## InGaZnO4 (R3m) with Al on 6.25% of the Zn sites (7.7×10²⁰ cm⁻³), crystal with Ga and Zn in separate layers, periodic array of neutral dopants, at the undoped r2SCAN lattice, no spin-orbit coupling
TASK on r2SCAN geometries results
remark: not checked against measurements
ΔE_VBM (doped minus undoped, host cores aligned): -0.062 eV
unfolded weight at the valence band edge E_v: 85 %
Al share of the VB edge: 0.1 %
CBM energy of the doped crystal relative to the pristine CBM, after alignment at the host cores: -0.051 eV
spectral weight retained by the conduction band edge: 100 %
proportion of the CBM wavefunction residing on Al: 0.3 %

## rhombohedral InGaZnO4 (R3m) with Nb substituting for 25% of the Ga (3.1×10²¹ dopants per cm³), Ga and Zn on separate crystal planes, periodically arranged neutral dopants, cell fixed to the undoped r2SCAN one, site point group m, spin-orbit interaction omitted
r2SCAN results
remark: not checked against measurements; another form is close in energy, and other methods may prefer it; dopant states pin the Fermi level, so the carrier count is an estimate
ΔE_VBM (doped minus undoped, host cores aligned): -0.123 eV
unfolded weight at the valence band edge E_v: 95 %
Nb share of the VB edge: 0.9 %
VBM spin splitting (minority − majority): 0.026 eV
CBM energy of the doped crystal relative to the pristine CBM, after alignment at the host cores: 0.070 eV
spectral weight retained by the conduction band edge: 90 %

## rhombohedral InGaZnO4 (R3m) with Ce substituting for 11.1% of the Ga (1.4×10²¹ dopants per cm³), crystal with separate Ga and Zn layers, neutral dopants in a periodic supercell, undoped r2SCAN lattice parameters, without SOC
r2SCAN results
remark: not checked against measurements; dopant states pin the Fermi level, so the carrier count is an estimate
ΔE_VBM (doped minus undoped, host cores aligned): 0.001 eV
unfolded weight at the valence band edge E_v: 94 %
Ce share of the VB edge: 0.2 %
VBM spin splitting (minority − majority): 0.003 eV
CBM energy of the doped crystal relative to the pristine CBM, after alignment at the host cores: 0.109 eV
spectral weight retained by the conduction band edge: 80 %

## Tl-doped Si (Fd-3m, 7.7×10²⁰ cm⁻³, 1.56 at.% substitutional Tl), periodic neutral impurities, r2SCAN lattice of the undoped host, spin-orbit coupling neglected
r2SCAN results
remark: not checked against measurements
ΔE_VBM (doped minus undoped, host cores aligned): 0.237 eV
unfolded weight at the valence band edge E_v: 78 %
Tl share of the VB edge: 10 %
CBM energy of the doped crystal relative to the pristine CBM, after alignment at the host cores: 0.050 eV
spectral weight retained by the conduction band edge: 97 %
proportion of the CBM wavefunction residing on Tl: 1.7 %

## C2/m β-Ga2O3 with 8.33% Lu-for-Ga substitution (3.2×10²¹ dopants per cm³), neutral dopants periodically arranged on sites with 6-fold oxygen coordination, undoped lattice constants from r2SCAN, SOC omitted
r2SCAN results
remark: not checked against measurements
ΔE_VBM (doped minus undoped, host cores aligned): -0.054 eV
unfolded weight at the valence band edge E_v: 94 %
Lu share of the VB edge: 0.4 %
CBM energy of the doped crystal relative to the pristine CBM, after alignment at the host cores: 0.250 eV
spectral weight retained by the conduction band edge: 93 %
proportion of the CBM wavefunction residing on Lu: 2.4 %

## Ge-doped 4H-SiC (P6₃mc, 3.0×10²¹ cm⁻³, 6.25% of Si sites substituted), periodic supercell, dopant charge state q = 0, h site next to 4 C, undoped r2SCAN cell parameters, site point group 3m, SOC not included
r2SCAN results
remark: not checked against measurements; another form is close in energy, and other methods may prefer it
ΔE_VBM (doped minus undoped, host cores aligned): 0.030 eV
unfolded weight at the valence band edge E_v: 97 %
Ge share of the VB edge: 3.2 %
CBM energy of the doped crystal relative to the pristine CBM, after alignment at the host cores: 0.065 eV
spectral weight retained by the conduction band edge: 98 %
proportion of the CBM wavefunction residing on Ge: 2.8 %

## 3C-SiC (F-43m) with Sb on 1.56% of the Si sites (7.6×10²⁰ cm⁻³), periodic array of neutral dopants, at the undoped r2SCAN lattice, no spin-orbit coupling
HSE06 on r2SCAN geometries results
remark: not checked against measurements
ΔE_VBM (doped minus undoped, host cores aligned): -0.031 eV
unfolded weight at the valence band edge E_v: 99 %
Sb share of the VB edge: 0.6 %
CBM energy of the doped crystal relative to the pristine CBM, after alignment at the host cores: -0.074 eV
spectral weight retained by the conduction band edge: 99 %
proportion of the CBM wavefunction residing on Sb: 4.6 %

## InGaZnO4 (R3m) with Si on 4% of the In sites (4.9×10²⁰ cm⁻³), crystal with Ga and Zn in separate layers, periodic array of neutral dopants, at the undoped r2SCAN lattice, no spin-orbit coupling
TASK on r2SCAN geometries results
remark: not checked against measurements
ΔE_VBM (doped minus undoped, host cores aligned): -0.005 eV
unfolded weight at the valence band edge E_v: 99 %
Si share of the VB edge: 0.0 %
CBM energy of the doped crystal relative to the pristine CBM, after alignment at the host cores: -0.068 eV
spectral weight retained by the conduction band edge: 99 %
proportion of the CBM wavefunction residing on Si: 0.5 %